| crystal | space group | system | functional | remark | result |
|---|---|---|---|---|---|
| wurtzite aluminum nitride | P6₃mc | Ti_Al, charge 0, spin 1/2, about Cs symmetry, nucleus: Ti with 4 N at 1.96 to 2.06 Å, part of the defect and with the most spin | PBEsol on HSE06 geometries | not checked against measurements | CQ(⁴⁷Ti) 33.6 MHz |
| α-quartz SiO₂(0001) (bare, siloxane-bridged surface, no silanols) | - | etch step (*O)3SiF + HF(g) + NH3(g) → (*O)2SiF2 + *OH + NH3(g) (HF breaking the Si-O back bond, with NH3 as the proton's relay; once the site has reacted with 1 HF), 1.44 nm² cell | rev-vdW-DF2//r2SCAN+rVV10 | not checked against measurements | ΔE_ads of the co-adsorbed reactant pair (negative if favorable) -0.98 eV; E(separated products) − E(separated reactants) -0.26 eV; energy of the separated products relative to the separated reactants for the best site found -0.34 eV; reaction energy from separated reactants to adsorbed products -0.81 eV; desorption energy E_des of the volatile product 0.55 eV |
| a-InGaZnO (In:Ga:Zn = 1:3:6) | - | O atom (neighbours Ga at 1.87 Å (which has 4 O), Zn at 2.01 Å (4 O), Zn at 2.06 Å (4 O), In at 2.15 Å (5 O)), defect-free, quenched sample 8, 1 eV broadening, energy scale calibrated to ZnO's measured peak | r2SCAN with a full core hole | not checked against measurements; a learned potential made the glass | O K-edge absorption intensity at the top of peak 1 of 4 (as a cross section) 1.28 Mb; peak absorption cross section at the oxygen K edge (2nd peak out of 4) 0.68 Mb; O K-edge absorption cross section at the 3rd of 4 peaks 0.45 Mb; cross section at the 4th of 4 maxima in the O K-edge XANES 0.44 Mb |
| Sr+Zr co-substituted AlN in the zinc blende structure (cation site fractions: Sr 4.17%, Zr 4.17%) | - | stress-free, one quasi-random Al44Sr2Zr2N48 cell | r2SCAN+rVV10 | not checked against measurements | energy difference from the wurtzite phase, E − E_wurtzite 74.4 meV per formula unit |
| cubic RuTi | Pm3̄m | Li solute, rich limits set by the pure elements or spontaneous vacancies, ignoring other compounds | optB86b-vdW on r2SCAN geometries | the same calculation in r2SCAN missed its lab check; may not be converged with the cell's size; this route is in doubt | equilibrium Ea for Ti-vacancy-assisted diffusion from the ground-state site, Ru-rich 5.04 eV; equilibrium activation energy Q for diffusion via Ti vacancies in the Ti-rich limit, measured from its lowest-energy site 7.60 eV |
| a-In-Ga-O (cation ratio In:Ga = 1:2) | - | O atom (bonded to 1 In and 2 Ga at 1.86 to 2.18 Å), defect-free, quenched sample 7 | LAK on r2SCAN geometries | such values missed their lab check; a learned potential made the glass | ¹⁷O quadrupolar coupling constant C_Q 4.86 MHz |
| monoclinic ZrO2 | P21/c | Be on Zr's site, net spin 0 μB at charge 0 and 1 μB at charge -1, in a metastable form at charge -1 | HISS | it has rearranged away from the named sites; the same atoms are lower as another defect; a lower electronic state was found; one charge is never the lowest (negative U); one vibration describes it poorly; from an extrapolated curve; such barriers missed their lab check, and real ones can be far lower | classical electron-capture energy barrier from the crossing of the configuration-coordinate curves, initial charge 0 0.10 eV; ΔEb for e⁻ capture (Marcus), initial charge state 0 0.02 eV |
| cubic ordered Ga₀.₂₅Al₀.₇₅P | P4̄3m | Bi_Ga, an ordered alloy, in the growth that favours it most, with chemical potentials relative to the elements of 0 eV for Bi and -1.05 eV for Ga | r2SCAN with HSE06 band edges | not checked against measurements | formation energy at the VBM for charge state +2 -0.01 eV; formation energy at the VBM for charge state +1 0.56 eV; formation energy at the VBM for charge state 0 1.75 eV; formation energy at the VBM for charge state -2 7.01 eV; E_form (EF at midgap) 1.72 eV |
| untwisted (0°) bilayer MgI₂ in the AbC BcA registry | - | sites lettered from the bottom, anions in capitals | optB86b-vdW | not checked against measurements | Ev vs. top-surface vacuum level -6.481 eV; E_CBM − E_vac (top side) -3.024 eV |
| the aqueous cleavage of the Si-O bond of SiF3-OSi(OH)3 (a cluster model of SiO2) by H3PO4 with H3O⁺ | - | 3 further explicit waters, etchant at 1 mol/L, its parts already together, an alternative to the lowest path found, associative path | ωB97M-V/SMD//B3LYP-D4 | this method missed its lab check | effective activation Gibbs energy at 25 °C (maximum rise above the lowest preceding minimum, reactants included) 61.2 kJ/mol |
| the aqueous cleavage of the Si-O bond of Si(C6H5)(OH)2-OSiH3 (a cluster model of a low-k film or a silane's monolayer) by F⁻ | - | 3 further explicit waters, etchant at 1 mol/L, associative path | PBE0-D3(BJ)/SMD//B3LYP-D4 | this method missed its lab check | effective activation Gibbs energy at 25 °C (maximum rise above the lowest preceding minimum, reactants included) 61.3 kJ/mol; log10 of the pseudo-first-order Eyring rate constant per bond in s⁻¹ at 25 °C and 1 mol/L etchant 2.1 |
| β-phase Si₃N₄ (0001) surface with areal densities of 6.0 NH₂/nm² and 6.0 NH/nm² | - | band of the twist of NH2 bonded to Hf and Si (mixed with the rock of NH2 bonded to Hf and Si; the lower in wavenumber of 2 such; one mode per cell) at the reacting site before the step N-H* + N-Hf(NH2)3* → (N)2Hf(NH2)2* + NH3 (earlier: HfCl4 binds at N-H and loses Cl as HCl, then NH3 replaces the grafted group's Cl with NH2, releasing HCl (three times)), 1.5 nm² cell | r2SCAN+rVV10 | - | relative contribution of the named vibration to the band 49 % |
| Si2N2O | Cmc21 | sinoite structure, axes c < b < a, in tension along [100], other stresses relaxed | HSE06 on r2SCAN geometries | the same calculation in r2SCAN missed its lab check; in r2SCAN an instability sets in before the peak | ideal strength in tension, estimated at the strain where the r2SCAN stress peaks 78.7 GPa |
| Si replacing one Sn atom in isolated 1L puckered SnS | - | - | r2SCAN+rVV10 + SOC | the same atoms are lower as another defect; one charge is never the lowest in HSE06 (negative U); such values missed their lab check | ε(0/1-) − Ev 2.14 eV; Ec − ε(0/1-) -0.36 eV; defect level ε(0/-1) with respect to the vacuum level -2.82 eV |
| ZnF₂(110) with a single extra ZnF₂ formula unit | - | ligand transfer F* + SiHCl(CH3)2 → Cl* + SiHF(CH3)2, which hands Cl to the added Zn atom (originally bonded to 5 F), 1.65 nm² cell | ωB97M-V//r2SCAN+rVV10 | not checked against measurements | E(most strongly bound state found) − E(separated reactants) -1.69 eV |
| hydroxylated α-Al₂O₃(0001) with a bridging OH density of 15.3 nm⁻² | - | band of the O-H stretch of hydrogen-bonded OH bonded to two Al (the lower in wavenumber of 2 such; one mode per cell) at the reacting site before the step O-H* + O-Hf(OH)3* → (O)2Hf(OH)2* + H2O (earlier: HfCl4 binds at O-H and loses Cl as HCl, then H2O replaces the grafted group's Cl with OH, releasing HCl (three times)), 1.4 nm² cell | GGA-PBEsol | - | average length of the bonds undergoing the stretching vibration 0.992 Å |